hydroxylated monoclinic HfO2 (-111) facet with 2.3 terminal OH and 2.3 μ-OH groups per nm², O atom (bonded to C and Hf; one of 2 alike) of intact adsorbed Hf(OtBu)4, adsorbed at a surface density of 0.57 × 10¹⁴ per cm²
functional: r2SCAN ΔSCF on r2SCAN+rVV10 geometries
remark: its lab check passed, but had no case like this
O 1s core-level binding energy (CLBE, from the surface's pre-adsorption vacuum level, aligned to one measured peak): 535.48 eV
oxygen 1s core-electron binding energy shift (ΔCEBE) from the same level in the substrate: 0.28 eV
initial-state contribution to the O 1s core-level shift relative to the substrate peak: -0.34 eV
final-state relaxation term in BE(O 1s) − BE(substrate O 1s): 0.62 eV

amorphous oxide of In and Ga in the atomic ratio 1:5, H atom (neighbours Ga at 1.58 Å (which has 5 O), Ga at 2.08 Å (3 O); nearest O at 2.45 and 2.56 Å) at an O vacancy holding one H (charge -1; as H on metal; the missing O was bonded to 4 Ga; nearest metals Ga at 1.4 Å, Ga at 1.8 Å, Ga at 2.3 Å, Ga at 2.5 Å and Ga at 3.3 Å)
functional: r2SCAN
remark: such values missed their lab check, which had only other elements; a learned potential made the glass; it may ionize in a larger cell; metals trap two of the electrons, and in HSE06 such forms are almost never as stable as charge +1
C_Q (e²qQ/h) of ²H: 0.074 MHz
EFG asymmetry parameter η: 0.14

the aqueous cleavage of the Ge-O bond of GeH(SiH3)2-OH (a cluster model of SiGe) by water, 3 further explicit waters, in pure water, associative path
functional: ωB97M-V/SMD//B3LYP-D4
remark: this method missed its lab check
Gibbs free energy barrier at 25 °C (largest rise from the reactants or any preceding minimum): 103.4 kJ mol⁻¹
log10(k_Eyring/s⁻¹) per bond at 25 °C in pure water: -5.3

alpha-quartz GeO2, V_Ge, total magnetic moment 0 μB for q = -2 and 1 μB for q = -3, metastable configuration at q = -2
functional: HSE06
remark: a lower electronic state was found; one charge is never the lowest (negative U); an unsure charge correction; one vibration describes it poorly; from an extrapolated curve; such values missed their lab check
S (q = -3, from the q = -2 geometry): 170

interstitial B at the coincidence interface of B20 CoSi(001) with N-terminated TiN(111), most stable interstitial site, one solute atom per 1.15 nm², matched at 6:15 surface cells, rotated by 0°, TiN strained by 1.5% and -2.4%
functional: r2SCAN
remark: not checked against measurements; an idealized interface, with no sites tried inside the TiN; r2SCAN probably overstates its magnetism; may not be fully relaxed; the host has moments that may be an artifact; the interface was relaxed in a higher electronic state
segregation energy relative to an interstitial site in bulk CoSi (negative = favourable): -3.50 eV

TiN (Fm-3m), Sn migration by the vacancy mechanism, on N's site, paired with a vacancy of N
functional: r2SCAN
Bader charge on Sn in the most stable configuration: -0.91 e
Sn magnetic moment in the lowest-energy configuration: 0 μ_B
relaxation volume in the lowest-energy state: 21.3 Å^3
shortest Sn-Ti distance in the lowest-energy state: 2.36 Å
shortest Sn-N distance in the lowest-energy state: 2.94 Å

interstitial H near the interface of Si2N2O on Si(001), 4.5 Å into the amorphous Si2N2O from interface 2, bonded to 1 N at charge +1, bonded to 1 N at charge -1
functional: TASK
remark: one site in one model; one charge is only metastable; its rebonding leaves an atom further out short of a bond; the H stays a proton, with its electrons on the stack's own atoms; its depth differs with its charge; the same calculation in HSE06 missed its lab check
defect level (+1/-1) above EV of silicon: 1.48 eV
defect level (0/-1) above EV of silicon: -0.97 eV

amorphous In-Ga-Zn oxide (In:Ga:Zn = 1:2:1), O atom (bonded to 1 In, 1 Ga and 2 Zn; 3.43 Å from the defect) at interstitial H (charge -1; as a hydroxyl; nearest metals Ga at 2.5 Å, Ga at 2.5 Å, Ga at 2.8 Å, In at 2.8 Å and In at 3.0 Å)
functional: r2SCAN
remark: such values missed their lab check; a learned potential made the glass; it may ionize in a larger cell; metals trap two of the electrons, and in HSE06 such forms are almost never as stable as charge +1; includes a lasting rearrangement of the glass; the sign means little, as η is near 1
NQCC C_Q for ¹⁷O: -3.56 MHz
EFG asymmetry parameter η: 0.90

Sr4Ti3O10 in the Ruddlesden-Popper structure with lanthanum on strontium sites and scandium on titanium sites (2 La and 2 Sc in 2 formula units), lowest-energy arrangement found, stress-free, space group P1, axes of the ideal Ruddlesden-Popper cell with a ≤ b, single domain at 0 K, clamped strain
functional: LDA
remark: the same calculation in r2SCAN+rVV10 missed its lab check; the Ruddlesden-Popper cell can't hold tilts that may lower it
Tr(ε_static)/3: 58.8
static dielectric constant along a: 78.5
static dielectric tensor component εbb: 73.0
c-axis static dielectric constant: 24.9

ZnO, S_O, charge +1, spin 1/2, about C1 symmetry, nucleus: S with 4 Zn at 2.26 to 2.28 Å, part of the defect and with the most spin
functional: PBEsol on HSE06 geometries
remark: this charge is never the stable one; not fully relaxed; probably depends on the cell's size; sensitive to the k-mesh; the isotropic part lacks core polarization
³³S Fermi contact hyperfine coupling: 2.88 MHz
anisotropic ³³S hyperfine parameter b (A∥ = a + 2b): 8.80 MHz

amorphous indium gallium zinc oxide with an atomic ratio of In:Ga:Zn = 1:3:6, Ga atom (with a share of the trapped electrons; neighbours O at 1.86, 1.87 and 1.96 Å; nearest metal Zn at 2.46 Å; 1.39 Å from the defect) at an O vacancy (charge 0; the missing O was bonded to 1 Ga and 3 Zn; nearest metals Ga at 1.4 Å, Zn at 1.7 Å, Zn at 1.8 Å, Zn at 2.5 Å and Zn at 3.5 Å)
functional: HSE06 on r2SCAN geometries
remark: such values missed their lab check; a learned potential made the glass
C_Q (e²qQ/h) of ⁷¹Ga: -19.1 MHz
EFG asymmetry parameter η: 0.67

amorphous indium gallium zinc oxide with an atomic ratio of In:Ga:Zn = 1:4:1, O atom (bonded to 3 Ga; 3.69 Å from the defect) at interstitial H (charge +1; as a hydroxyl; nearest metals Ga at 2.3 Å, In at 2.8 Å, Ga at 3.0 Å, Zn at 3.1 Å and Ga at 3.2 Å)
functional: r2SCAN
remark: such values missed their lab check; a learned potential made the glass; includes a lasting rearrangement of the glass
NQCC C_Q for ¹⁷O: 6.44 MHz
EFG asymmetry parameter η: 0.32